Calculated properties

## LiLaCdAs$_2$ in Pmmm, no. 47
PBEsol results
density: 6.411 g/cm³
mean distance to the nearest neighbour: 2.792 Å
lattice constant a: 4.059 Å
lattice constant b: 4.133 Å
lattice constant c: 6.301 Å
mean distance from the As site to its first shell of neighbours: 2.641 Å

## Ga8SnGeO16 in P-1, -1% biaxial strain in the (010) plane
PBEsol results
energy relative to the unstrained cell: 2.055 meV/atom
mean in-plane stress, positive in tension: -2.801 GPa

## MnNiAs in Pmm2
PBE results
net magnetic moment: 0.72 μB/atom

## Ba$_3$TiO$_5$ in I4/mcm, no. 140, biaxially strained by -0.5% in the (110) plane
PBE results
energy relative to the unstrained cell: 0.422 meV/atom
mean in-plane stress, positive in tension: -0.620 GPa

## BiSbSTe$_2$ in Pm, no. 6, biaxially strained by +0.75% in the (001) plane
PBEsol results
remark: doubtful: the gap is so narrow that the bands may be crossed or inverted
calculated smallest direct gap: 0.255 eV

## GeSi2 in Imma, at 4.5 GPa
LDA results
remark: without LO-TO splitting
highest zone-center phonon frequency: 532 cm-1

## PtCu$_4$Al$_2$ in R3m, no. 160, uniaxial strain ∥ [0001]: -0.8%
PBEsol results
volume: 13.1 Å³/atom

## Co$_3$NiCu$_3$In in P$\bar{6}$m2, no. 187
PET-OMat-S (machine-learned potential) results
volume: 12.5 Å³/atom

## MoSSe in P-6m2
PBE results
remark: doubtful: it includes the strain energy of another functional's geometry
formation energy: -0.76 eV/atom

## Cu in Fm-3m
r2SCAN results
elastic constant C44: 91.58 GPa
Poisson's ratio (Hill average): 0.342
longitudinal speed of sound in a polycrystal: 5.098 km/s
transverse speed of sound in a polycrystal: 2.500 km/s
elastic Debye temperature: 370.9 K
measured: C44 = 75.5 GPa (fcc, single crystal, 298 K), Poisson's ratio = 0.35 (annealed), longitudinal speed of sound = 5.01 km/s (298 K), transverse speed of sound = 2325 m/s (fcc), Debye temperature = 340 K (approximate)

## GaAl5Sb3As3 in Pm, +1.5% uniaxial strain along [001]
PBEsol results
volume: 26.2 Å³/atom

## InS in P63mc
r2SCAN results
remark: doubtful
density of states within about 0.2 eV of the Fermi level: 0.493 states/eV per atom
mean Fermi velocity: 5.359 10⁵ m/s